{"compound": "Y₅Au₄Zn", "space_group": "No. 123", "method": "r2SCAN", "mean Bader charge (Y) [e]": 1.69, "mean Bader charge (Au) [e]": -1.76, "mean Bader charge (Zn) [e]": -1.37}
{"compound": "AgBiSnSe4", "space_group": "Imma", "method": "r²SCAN+rVV10", "mean Bader charge (Ag) [e]": 0.38, "mean Bader charge (Bi) [e]": 1.17, "mean Bader charge (Sn) [e]": 1.36, "mean Bader charge (Se) [e]": -0.73}
{"compound": "K₂Pt(SeO₃)₂", "space_group": "No. 12", "method": "r²SCAN+rVV10", "nearest neighbours (Se–O) [Å]": 1.67, "nearest neighbours (Pt–O) [Å]": 2.01, "nearest neighbours (K–O) [Å]": 2.61}
{"compound": "Mg₂NiIn₈", "space_group": "No. 123", "method": "r2SCAN", "field gradient Vzz (Mg) [×10²¹ V/m²]": 0.48, "field gradient's asymmetry (Mg)": 0.00, "quadrupole coupling size (Mg) [MHz]": 2.29, "highest NQR line (Mg) [MHz]": 0.687, "field gradient Vzz (Ni) [×10²¹ V/m²]": -0.04, "field gradient's asymmetry (Ni)": 0.00}
{"compound": "Ba₃Ga₂Sn₇", "space_group": "No. 10", "method": "r2SCAN", "interband ε2 (3 eV)": 15, "interband ε2 (5 eV)": 4.3}
{"compound": "PdGeTe", "space_group": "No. 29", "method": "r2SCAN", "mean Bader charge (Pd) [e]": -0.35, "mean Bader charge (Ge) [e]": 0.44, "mean Bader charge (Te) [e]": -0.09}
{"compound": "K₂Mn₃V₂O₈(OH)₂", "space_group": "No. 12", "method": "r²SCAN+U", "elastic constant (C44) [GPa]": 32.4, "elastic constant (C55) [GPa]": 20.2, "elastic constant (C66) [GPa]": 21.1, "elastic constant (C15) [GPa]": 0.6, "elastic constant (C25) [GPa]": -7.9, "elastic constant (C35) [GPa]": -11.3}
{"compound": "CaSn", "space_group": "Cmcm", "system": "119Sn Mössbauer spectrum", "method": "r2SCAN", "isomer shift against CaSnO3 or SnO2 (Sn) [mm/s]": 2.00, "quadrupole splitting (Sn) [mm/s]": 1.51, "field gradient Vzz (Sn) [×10²¹ V/m²]": -17.2, "field gradient's asymmetry (Sn)": 0.59}